{"formula": "Ca6GaN5", "sg": "P6_3/mcm, no. 193", "xc": "r²SCANh", "ΔH_f [eV/atom]": -0.96}